Calculated properties

| Crystal | Symmetry | Case | observed | Method | Remark | Result |
|---|---|---|---|---|---|---|
| intermetallic SrMg₂Ag(001) slab | Cmcm | film thickness 4.2 Å | - | GGA-PBEsol | - | vacuum work function 2.98 eV |
| β-Si₃N₄ | - | Nb incorporated on the Si sublattice (Nb_Si), doped with 16.7% niobium | - | r2SCAN-L | doubtful | net μ_spin per cell 0.250 μ_B |
| MgAlGaTe₄ (magnesium aluminum gallium telluride) | C2 | - | - | GGA-PBEsol | - | theoretical Eg 1.39 eV |
| intermetallic HfTi₃Ru₂ | Amm2 | - | - | r²SCAN | - | average volume per atom 16.0 A^3/atom |
| hcp Ba(0001) slab | - | film thickness 10.7 Å | Ba (Im-3m): work function 2.49 eV (average of many determinations) | LDA | - | vacuum work function 2.54 eV |
| intermetallic NbRuNiAl | F-43m | Fe incorporated on the Ru sublattice (Fe_Ru), 1/8 substitution | - | BEEF-vdW | - | density of states N(E) averaged over approximately EF ± 0.4 eV 0.936 states/eV per atom; spin polarisation near the Fermi level -0.41 %; net μ_spin per cell 1.197 μ_B; largest on-site spin moment 1.282 μ_B |
| GdZnAsO | P4/nmm | neutral Zn vacancy, 32-atom cell | - | BEEF-vdW | doubtful | net μ_spin per cell 55.7 μ_B; largest on-site spin moment 6.739 μ_B |
| Na₃ScF₆ (sodium scandium fluoride) | P2₁/c | Se incorporated on the F sublattice (Se_F) (site 1 of 3), 1/24 substitution | - | vdW-DF2 | - | net μ_spin per cell 1 μ_B; largest on-site spin moment 0.785 μ_B |